DFT results

- Sc2AsP (R-3m), (10-14) surface: RPBE adsorption energy of whole H2O in RPBE -0.48 eV
- CaCoPt4AuSn (P4/mmm), (112) surface: RPBE adsorption energy of whole H2O in RPBE -0.56 eV
- Mo3B2 (P4/mbm), (201) surface: RPBE adsorption energy of whole H2O in RPBE -0.44 eV